Task: estimate the LDA result for Li2SbNbO6 in R-3.
Answer: calculated minimum direct band gap 3.630 eV